Simulation summary

amorphous In-Ga-Zn-O (In:Ga:Zn = 1:3:6), O atom (bonded to 2 Ga and 1 Zn; 3.08 Å from the defect) (the higher in coupling of 2 such) at an O vacancy (charge +2; the missing O was bonded to 1 Ga and 3 Zn; nearest metals Ga at 2.0 Å, Zn at 2.1 Å, Zn at 2.7 Å, Zn at 2.8 Å and Ga at 3.4 Å) by LAK on r2SCAN geometries (remark: such values missed their lab check; a learned potential made the glass) → quadrupole coupling C_Q of ¹⁷O 5.27 MHz
amorphous Ga₂O₃, O atom (bonded to 3 Ga; 3.80 Å from the defect) at an O vacancy holding one H (charge -1; as H on metal; the missing O was bonded to 3 Ga; nearest metals Ga at 1.5 Å, Ga at 1.7 Å, Ga at 2.0 Å, Ga at 3.1 Å and Ga at 3.3 Å) by r2SCAN meta-GGA (remark: such values missed their lab check; a learned potential made the glass; metals trap two of the electrons) → quadrupole coupling C_Q of ¹⁷O 5.44 MHz, field-gradient asymmetry η 0.35
amorphous indium zinc oxide with an atomic In:Zn ratio of 1:5, O atom (bonded to 1 In and 3 Zn; 3.81 Å from the defect) at an O vacancy holding two H (charge 0; as two H on metals; the missing O was bonded to 2 In and 2 Zn; nearest metals Zn at 2.1 Å, Zn at 2.1 Å, In at 2.2 Å, In at 2.8 Å and Zn at 3.2 Å) by LAK on r2SCAN geometries (remark: such values missed their lab check; a learned potential made the glass) → quadrupole coupling C_Q of ¹⁷O 1.86 MHz
amorphous In₂O₃, O atom (bonded to 4 In; 2.98 Å from the defect) at an O vacancy (charge +2; the missing O was bonded to 4 In; nearest metals In at 2.3 Å, In at 2.5 Å, In at 2.5 Å, In at 2.7 Å and In at 3.7 Å) by r2SCAN meta-GGA (remark: such values missed their lab check; a learned potential made the glass) → quadrupole coupling C_Q of ¹⁷O 1.88 MHz, field-gradient asymmetry η 0.41
amorphous indium zinc oxide with an atomic In:Zn ratio of 2:1, O atom (bonded to 2 In and 2 Zn; to 1 In and 3 Zn without the defect; 3.60 Å from the defect) at interstitial H (charge -1; as a hydroxyl; nearest metals In at 2.2 Å, In at 2.5 Å, Zn at 2.5 Å, In at 2.9 Å and Zn at 3.2 Å) by r2SCAN meta-GGA (remark: such values missed their lab check; a learned potential made the glass; it may ionize in a larger cell; metals trap two of the electrons, and in HSE06 such forms are almost never as stable as charge +1) → quadrupole coupling C_Q of ¹⁷O -3.02 MHz, field-gradient asymmetry η 0.56
amorphous Ga-Zn oxide (Ga:Zn = 1:1), O atom (bonded to 2 Ga and 2 Zn; to 1 Ga and 2 Zn without the defect; 3.81 Å from the defect) at interstitial H (charge -1; as a hydroxyl; nearest metals Zn at 2.2 Å, Zn at 2.4 Å, Ga at 2.5 Å, Ga at 3.0 Å and Ga at 3.0 Å) by HSE06 on r2SCAN geometries (remark: such values missed their lab check; a learned potential made the glass; metals trap two of the electrons; includes a lasting rearrangement of the glass) → quadrupole coupling C_Q of ¹⁷O -2.04 MHz
amorphous indium zinc oxide with an atomic In:Zn ratio of 5:1, O atom (bonded to 3 In and 1 Zn; to 5 In without the defect; 2.31 Å from the defect) at an O vacancy (charge +2; the missing O was bonded to 3 In and 1 Zn; nearest metals Zn at 1.3 Å, In at 2.3 Å, In at 2.4 Å, In at 2.9 Å and Zn at 3.2 Å) by HSE06 on r2SCAN geometries (remark: such values missed their lab check; a learned potential made the glass; includes a lasting rearrangement of the glass) → quadrupole coupling C_Q of ¹⁷O 3.78 MHz
amorphous gallium zinc oxide with an atomic Ga:Zn ratio of 2:1, O atom (bonded to 3 Ga and 1 Zn; 3.41 Å from the defect) at an O vacancy holding one H (charge +1; as H on metal; the missing O was bonded to 2 Ga and 2 Zn; nearest metals Ga at 1.7 Å, Ga at 2.2 Å, Zn at 2.5 Å, Zn at 2.5 Å and Zn at 2.9 Å) by LAK on r2SCAN geometries (remark: such values missed their lab check; a learned potential made the glass) → quadrupole coupling C_Q of ¹⁷O -1.43 MHz
amorphous In-Ga oxide (In:Ga = 1:5), O atom (neighbours Ga at 1.81 Å (which has 4 O), Ga at 1.89 Å (5 O), Ga at 2.00 Å (4 O); 2.4 Å from the defect) at an O vacancy with one H 4.1 Å away (charge +1; as H on metal; the missing O was bonded to 3 Ga; the metals nearest to the vacant site are Ga at 2.2 Å, Ga at 2.6 Å, Ga at 2.9 Å, Ga at 3.1 Å and Ga at 3.1 Å) by HSE06 on r2SCAN geometries (remark: such values missed their lab check; a learned potential made the glass) → quadrupole coupling C_Q of ¹⁷O 4.03 MHz, field-gradient asymmetry η 0.75
amorphous indium gallium oxide with an atomic In:Ga ratio of 1:1, O atom (bonded to 1 In and 2 Ga; 3.71 Å from the defect) at interstitial H (charge +1; as a hydroxyl; nearest metals Ga at 2.3 Å, Ga at 2.4 Å, Ga at 2.7 Å, Ga at 2.8 Å and In at 2.9 Å) by HSE06 on r2SCAN geometries (remark: such values missed their lab check; a learned potential made the glass) → quadrupole coupling C_Q of ¹⁷O 6.13 MHz
amorphous In-Ga-Zn-O (In:Ga:Zn = 1:4:1), O atom (bonded to 1 In and 2 Ga; 2.88 Å from the defect) at an O vacancy holding one H (charge -1; as H on metal; the missing O was bonded to 1 In and 3 Ga; nearest metals Ga at 1.8 Å, Ga at 2.0 Å, In at 2.5 Å, Ga at 2.5 Å and Ga at 3.1 Å) by HSE06 on r2SCAN geometries (remark: such values missed their lab check; a learned potential made the glass; metals trap two of the electrons, and in HSE06 such forms are almost never as stable as charge +1) → quadrupole coupling C_Q of ¹⁷O 6.44 MHz
amorphous In-Ga-Zn-O (In:Ga:Zn = 5:1:6), O atom (bonded to 4 Zn at 1.94 to 2.00 Å), pristine, quenched model 6 by LAK on r2SCAN geometries (remark: such values missed their lab check; a learned potential made the glass) → quadrupole coupling C_Q of ¹⁷O -1.87 MHz
amorphous In-Ga oxide (In:Ga = 1:2), O atom (bonded to 2 In and 1 Ga; 3.34 Å from the defect) at an O vacancy (charge +2; the missing O was bonded to 3 Ga; nearest metals Ga at 1.9 Å, Ga at 2.2 Å, Ga at 2.6 Å, In at 2.8 Å and Ga at 3.1 Å) by HSE06 on r2SCAN geometries (remark: such values missed their lab check; a learned potential made the glass; includes a lasting rearrangement of the glass) → quadrupole coupling C_Q of ¹⁷O 4.67 MHz
amorphous In-Ga-Zn-O (In:Ga:Zn = 3:2:1), O atom (bonded to 2 In and 1 Ga at 1.85 to 2.15 Å), pristine, quenched model 6 by LAK on r2SCAN geometries (remark: such values missed their lab check; a learned potential made the glass) → quadrupole coupling C_Q of ¹⁷O 4.95 MHz
amorphous In-Ga-Zn-O (In:Ga:Zn = 2:1:2), O atom (bonded to 1 In and 3 Zn; 2.87 Å from the defect) at interstitial H (charge -1; as H on metal; nearest metals Ga at 1.7 Å, In at 1.8 Å, Zn at 3.0 Å, In at 3.0 Å and Zn at 3.1 Å) by r2SCAN meta-GGA (remark: such values missed their lab check; a learned potential made the glass; usually not the lowest form at this charge; includes a lasting rearrangement of the glass) → quadrupole coupling C_Q of ¹⁷O -0.91 MHz, field-gradient asymmetry η 0.69
amorphous In-Ga-Zn-O (In:Ga:Zn = 3:1:1), O atom (bonded to 1 In, 1 Ga and 2 Zn; 2.54 Å from the defect) at interstitial H (charge +1; as a hydroxyl; nearest metals Ga at 2.4 Å, In at 2.6 Å, In at 2.7 Å, Zn at 2.8 Å and In at 3.0 Å) by LAK on r2SCAN geometries (remark: such values missed their lab check; a learned potential made the glass) → quadrupole coupling C_Q of ¹⁷O -1.80 MHz
non-crystalline InGaZnO₄ formed by cooling at 3 kelvin per picosecond, O atom (bonded to 2 Ga and 1 Zn; 3.82 Å from the defect) at interstitial H (charge +1; as a hydroxyl; nearest metals Ga at 2.4 Å, Zn at 2.5 Å, In at 2.9 Å, Zn at 3.0 Å and Ga at 3.3 Å) by r2SCAN meta-GGA (remark: such values missed their lab check; a learned potential made the glass) → quadrupole coupling C_Q of ¹⁷O 4.43 MHz, field-gradient asymmetry η 0.16
amorphous In-Ga-Zn oxide (In:Ga:Zn = 2:3:1), O atom (bonded to 1 In, 2 Ga and 1 Zn; 3.09 Å from the defect) at interstitial H (charge -1; as H on metal; nearest metals Zn at 1.6 Å, Zn at 1.8 Å, In at 2.6 Å, Ga at 3.1 Å and Ga at 3.4 Å) by LAK on r2SCAN geometries (remark: such values missed their lab check; a learned potential made the glass; usually not the lowest form at this charge; includes a lasting rearrangement of the glass) → quadrupole coupling C_Q of ¹⁷O 3.39 MHz
amorphous Ga-Zn oxide (Ga:Zn = 5:1), O atom (bonded to 3 Ga at 1.83 to 1.92 Å) (the highest in coupling of 3 such), defect-free, quenched sample 6 by LAK on r2SCAN geometries (remark: such values missed their lab check; a learned potential made the glass) → quadrupole coupling C_Q of ¹⁷O 5.69 MHz
amorphous gallium zinc oxide with an atomic Ga:Zn ratio of 1:2, O atom (bonded to 1 Ga and 2 Zn; 3.40 Å from the defect) at interstitial H (charge +1; as a hydroxyl; nearest metals Ga at 2.5 Å, Zn at 2.5 Å, Zn at 2.8 Å, Ga at 3.0 Å and Zn at 3.3 Å) by LAK on r2SCAN geometries (remark: such values missed their lab check; a learned potential made the glass; includes a lasting rearrangement of the glass) → quadrupole coupling C_Q of ¹⁷O 4.80 MHz
amorphous In-Ga-Zn oxide (In:Ga:Zn = 2:1:3), O atom (bonded to 1 In, 1 Ga and 1 Zn; 3.71 Å from the defect) at an O vacancy (charge 0; the missing O was bonded to 1 Ga and 2 Zn; nearest metals Ga at 1.4 Å, Zn at 1.5 Å, Zn at 2.1 Å, Zn at 3.1 Å and In at 3.5 Å) by HSE06 on r2SCAN geometries (remark: such values missed their lab check; a learned potential made the glass) → quadrupole coupling C_Q of ¹⁷O 3.82 MHz
amorphous In-Ga-Zn-O (In:Ga:Zn = 4:1:1), O atom (bonded to 4 In; 3.17 Å from the defect) at interstitial H (charge +1; as a hydroxyl; nearest metals Zn at 2.5 Å, In at 2.6 Å, In at 2.6 Å, In at 3.3 Å and Zn at 3.4 Å) by HSE06 on r2SCAN geometries (remark: such values missed their lab check; a learned potential made the glass) → quadrupole coupling C_Q of ¹⁷O -1.60 MHz
amorphous In-Zn oxide (In:Zn = 1:2), O atom (bonded to 3 In and 1 Zn; 2.74 Å from the defect) at interstitial H (charge -1; as a hydroxyl; nearest metals Zn at 2.2 Å, Zn at 2.4 Å, Zn at 2.5 Å, In at 2.7 Å and In at 2.7 Å) by LAK on r2SCAN geometries (remark: such values missed their lab check; a learned potential made the glass; metals trap two of the electrons, and in HSE06 such forms are almost never as stable as charge +1; includes a lasting rearrangement of the glass) → quadrupole coupling C_Q of ¹⁷O 2.46 MHz
amorphous In-Ga-Zn-O (In:Ga:Zn = 1:3:2), O atom (bonded to 2 Ga and 1 Zn; 4.00 Å from the defect) at an O vacancy with one H 2.6 Å away (charge -1; as H on metal; the missing O was bonded to 1 Ga and 3 Zn; the metals nearest to the vacant site are Ga at 1.5 Å, Zn at 1.7 Å, Zn at 1.8 Å, Zn at 3.0 Å and Ga at 3.3 Å) by HSE06 on r2SCAN geometries (remark: such values missed their lab check; a learned potential made the glass; metals trap two of the electrons, and in HSE06 such forms are almost never as stable as charge +1) → quadrupole coupling C_Q of ¹⁷O 6.01 MHz